We ran DD-RSH-CAM on a Re-on-Sb substitution (ReSb) in BiSbTe₃ (P2/m, #10) (ordered alloy) and found that its minimum Re–Te interatomic distance in charge state +1 is 2.76 Å, its off-center distance of the Re dopant, charge state +1 is 0.22 Å, its minimum Re–Te interatomic distance in charge state 0 is 2.72 Å and its off-center distance of the Re dopant, charge state 0 is 0.20 Å.